Li4Ni3AlO8 (R-3m) by DFT-r2SCAN → maximum local spin moment 1.000 Bohr magnetons
Ni3Fe (R-3m) by r²SCAN+rVV10 → calculated VBM–CBM gap 0.00 eV